Simulation summary

TaPt₃Zn₂ (#123) (on the lattice of VPt3Zn2) was studied in PET-OMat-S (machine-learned potential), where its lowest optical phonon frequency at Γ (imaginary shown as negative) equals 60.99 cm⁻¹.
YSc₂InN₄ (#65) was studied in HSE, where its lowest optical phonon frequency at Γ (imaginary shown as negative) equals 129.7 cm⁻¹.
Within EAM (force field), ordered W₀.₄Mo₀.₆ (#139) is found to have a lowest optical phonon frequency at Γ (imaginary shown as negative) of 105.2 cm⁻¹.
HfIrCu (#63) was studied in PET-MAD-S 1.6 (machine-learned potential), where its lowest optical phonon frequency at Γ (imaginary shown as negative) equals 91.84 cm⁻¹.